Computed values

crystal & symmetry & case & method & remark & substitution energy E_sub [eV] \\
\hline
Mg4RhGa & #140 & substitutional cadmium impurity at the gallium site, 1 out of 4 & OFR2 & doubtful: it includes the strain energy of another functional's geometry & 0.40 \\
Mg3Zn5O8 & #160 & substitutional calcium impurity at the magnesium site (site 3 of 3), 1 out of 9 & PBEsol & - & 0.01 \\
TaNb4VC3 & #156 & substitutional oxygen impurity at the carbon site (next to 3 Nb and 3 V), 1 out of 12 & BEEF-vdW & - & -2.18 \\
BaSrAg2Te2F2 & #99 & substitutional calcium impurity at the strontium site, 1 out of 4 & PBEsol & - & 0.39 \\
ZrPtIn5 & P4/mmm & Ag substituting for In (11-fold site), 1 in 20 & r2SCAN+SOC & - & -0.32 \\
MAX-phase V2GaC & - & substitutional iridium impurity at the gallium site, 1 out of 8 & LDA & doubtful: it includes the strain energy of another functional's geometry & 0.57 \\
Mg2Zn6S7Se & Cm & Cu substituting for Zn (site 1 of 6), 1 in 12 & r²SCAN & - & 1.96 \\
Nb6Mo5Al & C2/m & Sc substituting for Nb (next to 2 Al, 6 Mo and 6 Nb), 1 in 12 & SOGGA & - & 0.56 \\
TiRuPtAl & #99 & substitutional scandium impurity at the titanium site, 1 out of 8 & GAM & doubtful: it includes the strain energy of another functional's geometry & -0.16 \\
RbInBiH & #160 & substitutional tellurium impurity at the bismuth site, 1 out of 8 & LDA & doubtful: it includes the strain energy of another functional's geometry & -0.32 \\
Ga3PAsSb & #115 & substitutional selenium impurity at the arsenic site, 1 out of 4 & SevenNet-0 (machine-learned potential) & - & -0.33 \\
KZn2BO3Br2 & #155 & substitutional sulfur impurity at the oxygen site, 1 out of 12 & r2SCAN+D3(BJ) & doubtful: it includes the strain energy of another functional's geometry & 2.82 \\
Ti3AuH3 & #223 & substitutional antimony impurity at the gold site, 1 out of 4 & PBEsol+SOC & - & 0.10 \\
Zr3In2Al & #123 & substitutional tin impurity at the aluminum site, 1 out of 4 & N12 & doubtful: it includes the strain energy of another functional's geometry & -0.31 \\
Ca3InO & Pm-3m & Hf substituting for Ca, 1 in 21 & r2SCAN+SOC & doubtful: it includes the strain energy of another functional's geometry & 0.73 \\
InGaO3 II & - & substitutional yttrium impurity at the indium site, 1 out of 6 & r2SCAN+D3(BJ) & - & -4.82 \\
TiMoTe4 & #164 & substitutional iodine impurity at the tellurium site (site 1 of 4), 1 out of 24 & PET-OMAD-S (machine-learned potential) & doubtful: it includes the strain energy of another functional's geometry & -0.52 \\
Li3TaSSe3 & #160 & substitutional arsenic impurity at the selenium site, 1 out of 12 & MACE-MPA-0+D3(BJ) (machine-learned potential) & - & 2.30 \\
In3Te4 & #166 & substitutional aluminum impurity at the indium site (site 1 of 2), 1 out of 12 & vdW-DF-C09 & doubtful: it includes the strain energy of another functional's geometry & -0.17 \\
TiPt4Se10 & P-3m1 & Al substituting for Pt (site 1 of 2), 1 in 12 & HSE06+D3(BJ) & doubtful: it includes the strain energy of another functional's geometry & -1.29 \\
Ti3Pt & #223 & substitutional molybdenum impurity at the titanium site, 1 out of 24 & PBEsol & - & 0.12 \\
Hf4Co7Ge6 & #229 & substitutional platinum impurity at the germanium site, 1 out of 12 & PET-MAD-S 1.6 (machine-learned potential) & - & 0.52 \\
RuRhNiAl3 & P4mm & Cd substituting for Al (next to 6 Al, 4 Ni and 4 Ru), 1 in 12 & PBEsol & - & 2.21 \\
SnSb2Te4 & R-3m & P substituting for Sb, 1 in 8 & HSE06 & doubtful: it includes the strain energy of another functional's geometry & 1.03 \\
Sn3Ge2Si7 & #6 & substitutional aluminum impurity at the germanium site (next to 2 Si and 2 Sn), 1 out of 4 & PBEsol & - & 0.45 \\
V3CrMn & #15 & substitutional cadmium impurity at the manganese site, 1 out of 6 & PET-OMat-S (machine-learned potential) & - & 2.87 \\
mitrofanovite Pt3Te4 & R-3m & In substituting for Pt (next to 6 Te), 1 in 12 & PBEsol & - & 1.09 \\
Sc2Rh4Cu2B & #139 & substitutional gallium impurity at the boron site, 1 out of 4 & HSE06 & - & 1.99 \\
Sc4C3 & #220 & substitutional strontium impurity at the scandium site, 1 out of 16 & r²SCAN & - & 3.64 \\
Mn2B & #140 & substitutional sulfur impurity at the boron site, 1 out of 8 & MS2 & - & 1.94 \\
NiV2S4 & #2 & substitutional titanium impurity at the vanadium site, 1 out of 10 & PBEsol & - & -0.85 \\
Ba7Al13 & #164 & substitutional indium impurity at the aluminum site (11-fold site), 1 out of 26 & r²SCAN & - & -0.34 \\